First-principles data

amorphous Si3N4 with 4.3×10¹⁴ cm⁻² NH2 and 4.3×10¹⁴ cm⁻² NH, reaction N-H* + MoO2Cl2 → N-MoO2Cl* + HCl at a full inhibitor layer of CF3C2H4SH (bound by CF3C2H4SH + NH2* → C3H4SF3* + NH3; 3.4 per nm²), 1.16 nm² cell
functional: r2SCAN+rVV10
remark: an unconfirmed saddle; one patch of a glass that a learned potential made; the slab has a lower form
reacting Mo-N distance at the transition state: 2.01 Å
reacting N-H distance at the transition state: 1.38 Å
reacting Mo-Cl distance at the transition state: 3.13 Å
reacting H-Cl distance at the transition state: 1.51 Å

clean (110) surface of molybdenum, reaction Mo(NMe2)4 → Mo(NMe2)3* + NMe2* (Mo(NMe2)4 = tetrakis(dimethylamido)molybdenum) at a full inhibitor layer of acetic acid (bound by AcOH → C2H3O* + O* + ½ H2; 3.9 per nm²), 1.54 nm² cell
functional: r2SCAN+rVV10
remark: the inhibitors move aside, over an unknown barrier
reacting Mo-N distance at the transition state (shorter of two): 2.23 Å
reacting Mo-N distance at the transition state (longer of two): 2.69 Å
reacting Mo-Mo distance at the transition state: 3.68 Å

TiN(100) (clean surface), reaction Mo(NtBu)2(NMe2)2 → Mo(NtBu)2(NMe2)* + NMe2* (Mo(NtBu)2(NMe2)2 = bis(tert-butylimido)bis(dimethylamido)molybdenum) at a full inhibitor layer of acetylacetone (enol) (bound by Hacac → C5H7O2* + ½ H2; 3.4 per nm²), less one molecule per cell,, 1.78 nm² cell
functional: r2SCAN+rVV10
remark: an unconfirmed saddle
reacting Mo-N distance at the transition state: 2.84 Å
reacting N-Ti distance at the transition state: 2.54 Å

bare W(110), reaction [C5H4N]* + Mo(NtBu)2(NMe2)2 → NMe2* + [C5H4N]Mo(NtBu)2(NMe2)* (Mo(NtBu)2(NMe2)2 = bis(tert-butylimido)bis(dimethylamido)molybdenum) at a full inhibitor layer of pyridine (bound by pyridine → C5H4N* + ½ H2; 4.7 per nm²), less one molecule per cell,, 1.48 nm² cell
functional: r2SCAN+rVV10
reacting Mo-N distance at the transition state (shorter of two): 2.34 Å
reacting Mo-N distance at the transition state (longer of two): 2.41 Å
reacting N-W distance at the transition state: 2.94 Å